Computed values

crystal & system & functional & remark & result \\
\hline
layered hexagonal GaN co-doped with 25 cat% Zn and 25 cat% Ti, held flat & stress-free, one quasi-random Ga24Zn12Ti12N48 cell & HSE06 on r2SCAN+rVV10 geometries & this method missed its lab check & computed energy gap (counting any defect levels) 1.89 eV \\
(Zn, Ti)-codoped AlN in the rocksalt structure (4.17% and 4.17% of cation sites, respectively) & stress-free, one quasi-random Al44Zn2Ti2N48 cell & LDA & the same calculation in HSE06 missed its lab check & computed energy gap (counting any defect levels) 1.55 eV \\
Lu-doped wurtzite GaN with Lu on 16.7% of cation sites & (0001) film at +1% biaxial strain, one quasi-random Ga40Lu8N48 cell & HSE06 on r2SCAN+rVV10 geometries & this method missed its lab check & computed energy gap (counting any defect levels) 3.10 eV \\
monoclinic (P21/c) Hf0.5Zr0.5O2 with Al on 6.25% of the cation sites and compensating vacancies on 1.56% of the O sites & clamped to the polar phase's (111) plane at +1% biaxial strain, in its own lowest orientation, one quasi-random Hf15Zr15Al2O63 cell & HSE06 on r2SCAN+rVV10 geometries & not checked against measurements; the monoclinic phase is strongly distorted & computed energy gap (counting any defect levels) 5.52 eV \\
180° wall with an (100) wall plane in the polar o-phase (Pca2_1) of HfO₂ & with the tetragonal pattern reversed and the polar layers in register, at -1% biaxial strain across the polar axis & HSE06 on r2SCAN+rVV10 geometries & not checked against measurements & computed energy gap (of a single domain, on the supercell's k-mesh) 6.12 eV; computed energy gap (with the walls, on the supercell's k-mesh) 5.89 eV; VBM shift relative to a single domain 0.18 eV; CBM shift with respect to the single domain -0.06 eV \\
wurtzite AlN with Sc on 16.7% of the cation sites & stress-free, one quasi-random Al40Sc8N48 cell & HSE06 & this method missed its lab check & computed energy gap (counting any defect levels) 5.18 eV \\
cation–anion codoped Pca2₁ ZrO₂ (Ga on 12.5% of cation sites, F on 6.25% of anion sites) & stress-free, one quasi-random Zr28Ga4O60F4 cell & HSE06 on r2SCAN+rVV10 geometries & not checked against measurements & computed energy gap (counting any defect levels) 5.55 eV \\
scandium-doped ZrO₂ in the polar Pca2_1 phase, Sc on 6.25% of cation sites with compensating V_O on 1.56% of O sites & clamped to the polar phase's (001) plane at -1% biaxial strain, in its own lowest orientation, one quasi-random Zr30Sc2O63 cell & HSE06 on r2SCAN+rVV10 geometries & not checked against measurements & computed energy gap (counting any defect levels) 4.92 eV \\
rock-salt Al₀.₆₇Sc₀.₃₃N doped with 8.33 at.% Gd (cation basis) & stress-free, one quasi-random Al28Sc16Gd4N48 cell & LDA & the same calculation in HSE06 missed its lab check; 4f levels left out & computed energy gap (counting any defect levels) 0.72 eV \\
wurtzite-type GaN with zinc substituted on 16.7% and titanium on 16.7% of the cation sites & (0001) film at +2% biaxial strain, one quasi-random Ga32Zn8Ti8N48 cell & PBEsol & the same calculation in HSE06 missed its lab check & computed energy gap (counting any defect levels) 1.43 eV \\
Si:Hf₀.₅Zr₀.₅O₂, tetragonal P42/nmc, 3.12% cation-site substitution with 3.12% O-site vacancies that are not charge-compensated & stress-free, one quasi-random Zr16Hf15SiO62 cell & HSE06 & not checked against measurements; the tetragonal cell is distorted, and is tetragonal only on average & computed energy gap (counting any defect levels) 1.59 eV \\
monoclinic P21/c ZrO₂ with 3.12% cation-site Be doping and 1.56% of O sites vacant for charge compensation & clamped to the polar phase's (111) plane at +2% biaxial strain, in its own lowest orientation, one quasi-random Zr31BeO63 cell & HSE06 on r2SCAN+rVV10 geometries & not checked against measurements & computed energy gap (counting any defect levels) 5.11 eV \\
polar orthorhombic (Pca21) HfO2 with Ba on 3.12% of the cation sites and compensating vacancies on 1.56% of the O sites & (001) film at -2% biaxial strain, one quasi-random Hf31BaO63 cell & HSE06 on r2SCAN+rVV10 geometries & not checked against measurements & computed energy gap (counting any defect levels) 5.67 eV \\
wurtzite Al₀.₆₇Sc₀.₃₃N alloyed with Be at 2.08% of the metal sites and O at 2.08% of the non-metal sites & stress-free, one quasi-random Al31Sc16BeN47O cell & HSE06 on r2SCAN+rVV10 geometries & this method missed its lab check & computed energy gap (counting any defect levels) 4.57 eV \\
aluminum-doped HfO₂ in the polar Pca2_1 phase, Al on 6.25% of cation sites with compensating V_O on 1.56% of O sites & (001) film at +2% biaxial strain, one quasi-random Hf30Al2O63 cell & HSE06 on r2SCAN+rVV10 geometries & not checked against measurements & computed energy gap (counting any defect levels) 5.28 eV \\
wurtzite GaN with Sr on 12.5% of the cation sites and Ge on 12.5% of the cation sites & stress-free, one quasi-random Ga36Sr6Ge6N48 cell & HSE06 & this method missed its lab check & computed energy gap (counting any defect levels) 1.78 eV \\
La-doped wurtzite GaN with La on 8.33% of cation sites & (0001) film at +3% biaxial strain, one quasi-random Ga44La4N48 cell & HSE06 on r2SCAN+rVV10 geometries & this method missed its lab check & computed energy gap (counting any defect levels) 2.63 eV \\
polar orthorhombic (Pca21) HfO2 with Gd on 12.5% of the cation sites and Ta on 12.5% of the cation sites & stress-free, one quasi-random Hf24Gd4Ta4O64 cell, uniform polarization reversal with the polar and spacer layers swapping roles & HSE06 on r2SCAN+rVV10 geometries & another path to the same state is lower; 4f levels left out & computed energy gap (at the transition state) 5.76 eV \\
5-layer stack of MoS2 in AbA BcB CaC BcB AbA stacking & sites lettered from the bottom, anions in capitals & HSE06 on r2SCAN+rVV10 geometries & not checked against measurements & computed energy gap 1.47 eV \\
t-Hf₀.₅Zr₀.₅O₂:Ca (P42/nmc) with 3.12% Ca on the cation sublattice and 1.56% charge-compensating V_O on the O sublattice & clamped to the polar phase's (111) plane at +2% biaxial strain, in its own lowest orientation, one quasi-random Zr16Hf15CaO63 cell & r2SCAN+rVV10 & not checked against measurements; the tetragonal cell is distorted, and is tetragonal only on average & computed energy gap (counting any defect levels) 4.43 eV \\
tetragonal P42/nmc phase of ZrO₂ with La (3.12% of cation sites) and Ga (3.12% of cation sites), charge-balanced by vacancies on 1.56% of the O sublattice & stress-free, one quasi-random Zr30LaGaO63 cell & HSE06 & not checked against measurements; the tetragonal cell is distorted, and is tetragonal only on average & computed energy gap (counting any defect levels) 5.59 eV \\
non-polar orthorhombic (Pbcn) HfO2 with Gd on 6.25% of the cation sites, Ti on 3.12% of the cation sites and compensating vacancies on 1.56% of the O sites & stress-free, one quasi-random Hf29Gd2TiO63 cell & r²SCAN & not checked against measurements; 4f levels left out & computed energy gap (counting any defect levels) 3.61 eV \\
wurtzite-type AlN with zinc substituted on 25% and silicon on 25% of the cation sites & stress-free, one quasi-random Al24Zn12Si12N48 cell, uniform polarization reversal through the layered hexagonal structure & HSE06 on r2SCAN+rVV10 geometries & - & computed energy gap (at the transition state) 2.94 eV \\
monoclinic (P21/c) Hf0.5Zr0.5O2 with Si on 6.25% of the cation sites & clamped to the polar phase's (111) plane at -3% biaxial strain, in its own lowest orientation, one quasi-random Hf15Zr15Si2O64 cell & HSE06 on r2SCAN+rVV10 geometries & not checked against measurements; the monoclinic phase is strongly distorted & computed energy gap (counting any defect levels) 5.72 eV \\
polar orthorhombic (Pca21) HfO2 with Mg on 3.12% of the cation sites and compensating vacancies on 1.56% of the O sites & (111) film at +3% biaxial strain, one quasi-random Hf31MgO63 cell & PBEsol & not checked against measurements & computed energy gap (counting any defect levels) 3.80 eV \\
8-formula-unit cell of brookite TiO₂ with 2 Ge substituted for Ti & one quasi-random cell, stress-free, space group Pc & HSE06 on r2SCAN+rVV10 geometries & not checked against measurements; the brookite cell's phonons weren't tested & computed energy gap 4.02 eV \\
monoclinic Hf₀.₅Zr₀.₅O₂ of space group P21/c doped with Y at a 6.25% cation-site fraction and F at a 3.12% anion-site fraction & stress-free, one quasi-random Hf15Zr15Y2O62F2 cell & r2SCAN+rVV10 & not checked against measurements & computed energy gap (counting any defect levels) 4.37 eV \\
antiparallel PtSe₂/GaSe heterobilayer with AbbA BaC stacking (PtSe₂ on top) & sites lettered from the bottom, anions in capitals, strained to a common lattice & r2SCAN+rVV10 & not checked against measurements & computed energy gap 1.36 eV \\
zinc blende GaN with Mg on 8.33% of the cation sites and Ti on 8.33% of the cation sites & stress-free, one quasi-random Ga40Mg4Ti4N48 cell & HSE06 on r2SCAN+rVV10 geometries & this method missed its lab check & computed energy gap (counting any defect levels) 3.10 eV \\
R3c LiTaO₃ with a 180° domain wall on (112̄0) & the Y wall, at +2% biaxial strain across the polar axis & HSE06 on r2SCAN+rVV10 geometries & not checked against measurements & computed energy gap (of a single domain, on the supercell's k-mesh) 5.36 eV; computed energy gap (with the walls, on the supercell's k-mesh) 5.03 eV; VBM shift relative to a single domain 0.06 eV; CBM shift with respect to the single domain -0.27 eV \\
Al₀.₇₅Sc₀.₂₅N:Gd (2.08 cat%), layered hexagonal structure with the layers fixed flat & stress-free, one quasi-random Al35Sc12GdN48 cell & HSE06 on r2SCAN+rVV10 geometries & this method missed its lab check; 4f levels left out & computed energy gap (counting any defect levels) 2.98 eV \\
wurtzite Al0.83Sc0.17N with La on 4.17% of the cation sites & stress-free, one quasi-random Al38Sc8La2N48 cell & HSE06 & this method missed its lab check & computed energy gap (counting any defect levels) 4.43 eV \\